First-principles data

Task: estimate the r²SCAN+rVV10//rev-vdW-DF2 result for Co(C2H5)Cl(a) → CoCl(a) + C2H5(a), CoAl(110), Al/Co termination (remark: the same calculation in rev-vdW-DF2 missed its lab check; the energy of spin polarization is rev-vdW-DF2's; the program warned about an electronic state; may be too high, as its change with spin is borrowed; the slab's lower magnetic state isn't used).
Answer: forward barrier E_a,fwd, referenced to the adsorbed reactant 0.24 eV

Task: estimate the LAK on r²SCAN geometries result for an In atom (with a share of the trapped electrons; neighbours O at 2.10, 2.20, 2.27 and 2.43 Å; nearest metal Zn at 2.65 Å; 2.84 Å from the defect) at interstitial H (charge -1; as a hydroxyl; nearest metals Zn at 2.3 Å, In at 2.5 Å, In at 2.6 Å, In at 2.8 Å and In at 2.8 Å) in amorphous indium-zinc oxide (1:1 In:Zn) (remark: such values missed their lab check, which had only other elements; a learned potential made the glass; metals trap two of the electrons, and in HSE06 such forms are almost never as stable as charge +1; includes a lasting rearrangement of the glass).
Answer: ¹¹⁵In quadrupolar coupling constant C_Q -376 MHz and asymmetry parameter of the nuclear quadrupole interaction 0.38

Task: estimate the HSE06 band edges on the r²SCAN+rVV10 line-up result for a shorted FeCAP made of (001)-oriented Pca21 Hf0.5Zr0.5O2 and W(110) electrodes (8 cation planes thick, ordered alloy, bcc W strained to fit the film, abrupt single-domain model, polarization counted from cubic fluorite, with Ti in place of all the outermost cations at its top interface, polarized toward the top interface) (remark: this method missed its lab check).
Answer: electron barrier height for polarization directed away from the interface 2.11 eV, electron Schottky barrier height with polarization pointing toward the interface 2.40 eV, hole barrier Φ_h at the interface with negative bound polarization charge 3.68 eV and p-type SBH (polarization into the interface) 3.38 eV

Q: What does r²SCAN+rVV10 give for an isolated slab of 10 cation layers cut parallel to the (010) plane of β-Ga2O3 (space group C2/m) (indices based on a 12.2 × 3.0 × 5.8 Å unit cell, F substituted for 2 O per 69 Å² on each face, 2 F per O removed) (remark: not checked against measurements)?
A: The bulk-referenced out-of-plane strain between cation planes 1 and 2 (labeled from the higher-vacuum-level side) is -9.5 %, the bulk-referenced out-of-plane strain between cation planes 2 and 3 (labeled from the higher-vacuum-level side) is 4.5 %, the bulk-referenced out-of-plane strain between cation planes 3 and 4 (labeled from the higher-vacuum-level side) is -1.5 %, the bulk-referenced out-of-plane strain between cation planes 4 and 5 (labeled from the higher-vacuum-level side) is 1.1 %, the bulk-referenced out-of-plane strain between cation planes 5 and 6 (labeled from the higher-vacuum-level side) is -0.9 % and the bulk-referenced out-of-plane strain between cation planes 6 and 7 (labeled from the higher-vacuum-level side) is 1.0 %.

Task: estimate the r2SCAN meta-GGA result for O on N's site in wurtzite GaN (space group P63mc) (charge +1) (remark: such values missed their lab check, which had only other elements).
Answer: ΔE_B(Ga 2p) relative to the perfect crystal (initial state, mean of 4 atoms 2.0 Å from the defect centre) 0.83 eV

Task: estimate the r²SCAN+rVV10 result for a Pca2_1 ZrO2 (100) slab in vacuum (6 cation layers) (polar along c, each face carrying 1 × 2 Cl in place of 1 O per 26 Å²) (remark: not checked against measurements).
Answer: out-of-plane distance between metal-ion layers 1 and 2, numbered from each free surface and averaged over the two 2.497 Å, out-of-plane distance between metal-ion layers 2 and 3, numbered from each free surface and averaged over the two 2.619 Å and out-of-plane distance between metal-ion layers 3 and 4, numbered from each free surface and averaged over the two 2.629 Å

Q: What does r2SCAN meta-GGA give for a neutral vacancy (VRe) in rhenium (Re) (space group P63/mmc) (remark: not checked against measurements)?
A: The defect formation enthalpy ΔH_f is 3.20 eV.

Task: estimate the r²SCAN+rVV10//rev-vdW-DF2 result for the decomposition of surface-bound Ni(CH2CHCH2)(CH2CCH2) to surface-bound Ni(CH2CHCH2) and CH2CCH2 on silicon-terminated NiSi2(111) (remark: the same calculation in rev-vdW-DF2 missed its lab check).
Answer: forward barrier E_a,fwd, referenced to the adsorbed reactant 0.70 eV

Q: What does transition-state theory on r²SCAN+rVV10 give for the reaction [C4H3N]H* + HfCp(NMe2)3 → [C4H3N]Hf(C5H5)(NMe2)2* + HNMe2 (HfCp(NMe2)3 = (cyclopentadienyl)tris(dimethylamido)hafnium) at a full inhibitor layer of pyrrole (bound by pyrrole → C4H4N* + ½ H2; 4.7 per nm²) on W(110) (clean surface) (in-plane cell area 1.48 nm², pressure of the gas 10 Pa) (remark: not checked against measurements; an unconfirmed saddle; with estimated vibrations)?
A: The activation energy for reaction out of the adsorbed state from the Arrhenius equation at 250 °C is 1.43 eV, the log10 of the prefactor of the reaction from the adsorbed state in s⁻¹ at 250 °C is 8.2, the lg(k/s⁻¹) for the reaction starting from the adsorbed state, 250 °C is -5.6, the lg(k_rev/s⁻¹), T = 250 °C is 10.0 and the log10 of the reactive sticking probability at 250 °C is -15.6.

Task: estimate the transition-state theory on rev-vdW-DF2//r²SCAN+rVV10 result for the reaction WF6 → WF5* + F* on amorphous HfO2 surface with an OH density of 6.7 nm⁻² (in-plane cell area 1.19 nm², pressure of the gas 10 Pa) (remark: this method missed its lab check on sticking probabilities; a higher saddle may lie on the way; includes a rearrangement of the surface; one patch of a glass that a learned potential made; other bonds change too).
Answer: lg(k/s⁻¹) for the reaction starting from the adsorbed state, 250 °C 6.7

Task: estimate the ωB97M-V//ωB97X-D3(BJ) result for gaseous MoBr2(CO)2⁻ (anion of: dibromodicarbonylmolybdenum).
Answer: ground-state 2S + 1 value 2

Task: estimate the rev-vdW-DF2 result for MoO2 adsorbed on the Si-terminated (10-11) surface of hexagonal MoSi2 (remark: this method missed its lab check on binding energies).
Answer: harmonic-oscillator adsorption free energy at 10 Pa, 200 °C -4.52 eV, harmonic-oscillator adsorption free energy at 10 Pa, 300 °C -4.22 eV and harmonic-oscillator adsorption free energy at 10 Pa, 400 °C -3.93 eV

Q: What does CCSD(T)//PBE0-D3(BJ) give for the gas-phase reaction Rh(iPr-amd)(CO)2 + H2 → RhH(CO)2 + HiPr-amd (iPr-amd: N,N'-diisopropylacetamidinato) (remark: not checked against measurements)?
A: The reaction enthalpy at 298 K is 151.9 kJ/mol.

Q: What does CCSD(T)//PBE0-D3(BJ) give for the gas-phase reaction Rh(allyl)(chd) → Rh(chd) + allyl (chd: 1,3-cyclohexadiene) (remark: not checked against measurements; a structure keeps a stray imaginary mode; the program warned about an electronic state)?
A: The BDE_298 is 365.3 kJ/mol.

Q: What does LAK on r²SCAN geometries give for an O atom (bonded to 2 In and 1 Ga; to 3 In and 1 Ga without the defect; 2.12 Å from the defect) at an O vacancy holding two H (charge +2; as one H on metal and a hydroxyl; the missing O was bonded to 1 In and 2 Ga; nearest metals Ga at 2.0 Å, In at 2.0 Å, Ga at 2.5 Å, Zn at 3.5 Å and Ga at 3.5 Å) in amorphous In-Ga-Zn oxide (In:Ga:Zn = 2:3:1) (remark: such values missed their lab check; a learned potential made the glass; the sign means little, as η is near 1)?
A: The ¹⁷O quadrupole coupling constant (C_Q) is 4.30 MHz.

Q: What does HSE06 on r²SCAN geometries give for an O atom (bonded to 4 In at 2.13 to 2.29 Å) in amorphous In-Ga-Zn oxide (In:Ga:Zn = 2:1:1) (defect-free, quenched sample 3) (remark: such values missed their lab check; a learned potential made the glass)?
A: The ¹⁷O quadrupole coupling constant (C_Q) is -2.13 MHz.

Q: What does LAK on r²SCAN geometries give for a Ga atom (bonded to 4 O; 3.83 Å from the defect) at interstitial H (charge -1; as a hydroxyl; nearest metals Zn at 2.4 Å, Zn at 2.4 Å, In at 2.6 Å, Zn at 2.7 Å and Zn at 2.7 Å) in non-crystalline In–Ga–Zn oxide with [In]:[Ga]:[Zn] = 1:3:6 (remark: such values missed their lab check; a learned potential made the glass; metals trap two of the electrons, and in HSE06 such forms are almost never as stable as charge +1)?
A: The ⁷¹Ga C_Q is 18.3 MHz.

Q: What does PBEsol ΔSCF on r²SCAN+rVV10 geometries give for a C atom (bonded to H, 2 C and Ru; one of 6 alike) of intact adsorbed RuCp2 on bare Ru(0001) slab (surface coverage 0.99 nm⁻²) (remark: not checked against measurements; partly dissociated, with a bond stretched by over 18%; at best metastable, as a reacted form is lower)?
A: The ΔBE(C 1s) vs. C bonded to H, 2 C and Ru in RuCp2(g) after adding Φ of the adsorbate-free surface is -0.31 eV.

Task: estimate the HSE06-D3(BJ)//r²SCAN+rVV10 result for the etch step (*N)2SiF2 + CH2F2(g) → (*N)SiF3 + *N(CH2F) (CH2F2 breaking the Si-N back bond; once the site has reacted with 1 HF; the site also has a dative bond to *NH2) on β-phase Si3N4(0001) with mixed surface termination, 6.0 NH2 plus 6.0 NH per nm² (1.50 nm² slab cell) (remark: not checked against measurements; other bonds change too).
Answer: energy change of reaction from isolated reactants to product, best site found -0.25 eV

Q: What does r²SCAN + a Boltzmann size-effect model give for C40 tantalum disilicide (orientation-averaged, single crystal, diffuse surface scattering (p = 0)) (remark: not checked against measurements; its bulk resistivity comes from a calculation that missed its lab check)?
A: The electrical resistivity at T = 295 K for a square cross-section interconnect line with 5 nm width is 73.6 μΩ·cm, the electrical resistivity at T = 295 K for a square cross-section interconnect line with 10 nm width is 52.6 μΩ·cm, the electrical resistivity at T = 295 K for a square cross-section interconnect line with 20 nm width is 41.9 μΩ·cm and the electrical resistivity at T = 295 K for a square cross-section interconnect line with 50 nm width is 35.6 μΩ·cm.

Q: What does PBE0-D3(BJ) give for gaseous Hf(NMe2)3(OAc)?
A: The min. d(Hf-N) (central atom–ligand) is 2.023 Å, the d_max(Hf-N), center to ligand is 2.035 Å, the min. d(Hf-O) (central atom–ligand) is 2.223 Å, the d_max(Hf-O), center to ligand is 2.242 Å, the q(Hf) of the central atom, IAO is 1.47 e and the Bader charge of the central Hf atom is 2.52 e.

Task: estimate the CCSD(T)//ωB97X-D3(BJ) result for the gas-phase dissociative electron attachment e⁻ + GeMe → Ge + CH3⁻ (remark: not checked against measurements; an atom's spin-orbit lowering may be too small).
Answer: E_th (thermochemical, 0 K) 2.51 eV

Q: What does unimolecular rate theory on CCSD(T)//PBE0-D3(BJ) give for gaseous CF2CCHCCF (10 Pa in 100 Pa N2) (remark: the same calculation in ωB97M-V missed its lab check on main-group rates; faster routes may be missing)?
A: The lg(k_upper / s⁻¹) at 100 °C, one-step unimolecular decomposition, sum over channels is -32.2, the lg(k_upper / s⁻¹) at 200 °C, one-step unimolecular decomposition, sum over channels is -21.8, the lg(k_upper / s⁻¹) at 300 °C, one-step unimolecular decomposition, sum over channels is -15.0, the lg(k_upper / s⁻¹) at 400 °C, one-step unimolecular decomposition, sum over channels is -10.2 and the temperature where the upper bound to the summed rate of one-step unimolecular decomposition pathways equals 0.01 s⁻¹ is 685 °C.

Q: What does a mean-field microkinetic model on RPBE//rev-vdW-DF2 (worse than guessing on published processes) give for Rh thermal ALD process [RhCl(PF3)2]2/H2O on Rh(211) (doses: 10 Pa for 2 s then 100 Pa for 10 s, with 5 s purges) (remark: this model missed its lab check; every site acts as a step edge in the model; saturation is unsure, as dense layers rebuild the surface; unlimited, CVD-like growth from an endless supply of gas)?
A: The net GPC (Rh, 400 °C) is 78 atoms/nm².

Q: What does RPBE ΔSCF on r²SCAN+rVV10 geometries give for a Si atom (in ClSi; bonded to Cl, and to O and 2 Ir of the surface) of reacted SiH3Cl (split into ClSi (on Ir and O), 2 × H (on Ir) and OH (with O from the slab, with no bond to the surface)) on (2×2) phase of fcc-site O on Ir(111) at 1/4 ML coverage (surface coverage 0.98 nm⁻²) (remark: its lab check passed, but had no case like this; other products may be lower)?
A: The BE(Si 2p3/2) relative to the Fermi edge with single-line experimental calibration is 100.94 eV.

Task: estimate the r²SCAN ΔSCF on r²SCAN+rVV10 geometries result for an O atom (in C5MoO5; bonded to C; one of 2 alike) of the adsorbed product of the step Mo(CO)6 → Mo(CO)5* + CO* on bare Mo(110) slab (surface coverage 0.89 nm⁻²) (remark: its lab check passed, but had no case like this; the product may have lower forms).
Answer: BE(O 1s) relative to the Fermi edge with single-line experimental calibration 532.42 eV

Task: estimate the r²SCAN + harmonic transition-state theory result for near-interface V_O, monoclinic HfO2(001) on amorphous SiO2 (0.7 Å into the monoclinic HfO2 from interface 1, total charge +2, reaction: H in the O vacancy + H on a nearby anion → the vacancy + H2) (remark: one path at one site in one model; only H's modes are counted; no tunnelling; not checked against measurements).
Answer: H/D KIE for the forward step at 125 °C 2.9, H/D KIE for the forward step at 400 °C 2.1, deuterium kinetic isotope effect (k_H/k_D) for the backward reaction at 125 °C 2.3 and deuterium kinetic isotope effect (k_H/k_D) for the backward reaction at 400 °C 2.0

Task: estimate the r²SCAN+rVV10 result for sphalerite-type GaN with Ca and Ge occupying 16.7% and 16.7% of the cation sublattice, respectively (zero stress, one Ga32Ca8Ge8N48 special quasirandom structure (SQS)).
Answer: V/N_cation 24.33 Å^3

Q: What does a collision-limit estimate on ωB97M-V//PBE0-D3(BJ) give for the gas-phase reaction AsMe2(NHtBu) → AsMe2 + NHtBu (remark: not checked against measurements)?
A: The log10 of an upper bound on the high-pressure rate constant in s⁻¹ at 200 °C is -9.3, the log10 of an upper bound on the high-pressure rate constant in s⁻¹ at 300 °C is -4.2 and the log10 of an upper bound on the high-pressure rate constant in s⁻¹ at 400 °C is -0.6.

Task: estimate the PBEsol ΔSCF on r²SCAN+rVV10 geometries result for an F atom (in a molecule with no bond to the surface; bonded to C; one of 3 alike) of intact adsorbed CHF3 on pristine am-InGaZnO4 surface (surface coverage 0.86 nm⁻²) (remark: its lab check passed, but had no case like this; one small patch, and a learned potential made the glass).
Answer: BE(F 1s) relative to E_vac of the surface prior to adsorption (single-line experimental calibration) 694.04 eV

Q: What does HSE06 hybrid DFT give for TaPt3 (space group Pmmn) (r2SCAN structure, axes a < c < b)?
A: The ballistic-limit conductance per cross-sectional area, current crossing the (111) plane is 0.442 ×10¹⁵ S/m².

Task: estimate the optB88-vdW//r²SCAN+rVV10 result for an inhibitor layer of butanethiol (bound by BuSH + OH* → C4H9S* + H2O) on amorphous MoO3 with 4.1 OH per nm² (a model of molybdenum's native oxide) (1.46 nm² cell) (remark: r2SCAN+rVV10 missed its lab check on layers' densities and losses; one patch of a glass that a learned potential made; the full layer is unfavourable at 200 °C and 100 Pa; this layer may not form).
Answer: ΔE_rxn per added molecule, 3.4 → 4.1 nm⁻² 0.07 eV